hybrid DFT (HSE06) predicts that Pt6Cu5As (Immm) has a computed energy gap of 0.0 eV.
hybrid DFT (HSE06) predicts that Au3Mg2Cu2 (I4mm) has a computed energy gap of 0.0 eV.
hybrid DFT (HSE06) predicts that a (101) film of Rh5Zn (around 10 Å thick, {331} surface in the parent cubic setting, substitutional Pt on the outermost Rh sites) has a computed energy gap of 0.0 eV.
optB88-vdW predicts that a (100) film of SrIrNiSb2 (around 11 Å in thickness, indices relative to the ordered structure's axes) has a computed energy gap of 0.0 eV.
HSE12+SOC gives a (010) film of OsTe2 (around 13 angstroms thick, outermost tellurium swapped out for selenium) a computed energy gap of 0.9 eV.
HISS predicts that the (001) surface of Hf2Zn3 (Cmcm) (8.4 Å film) has a computed energy gap of 0.0 eV.
r2SCAN+D3(BJ) gives rhombohedral WS2 (R-3m) a computed energy gap of 0.0 eV. When WS2 (P63/mmc) is measured, the band gap is 1.35 eV (indirect).
HISS+SOC predicts that the (100) surface of AuTlS2 (P4/mbm) (3.7 Å film) has a computed energy gap of 1.5 eV.